Computed values

With r²SCAN, we obtain for the yttrium ruthenium tin silicide Y₂RuSnSi (C2/m) a (ρλ)_max (worst transport axis) of 56.9 ×10⁻¹⁶ Ω m².